Formula, Symmetry, Case, Functional, Work function Φ [eV]
PdNiGe, P4/nmm, "(100) surface, 7.3 Å slab", RPBE, 4.23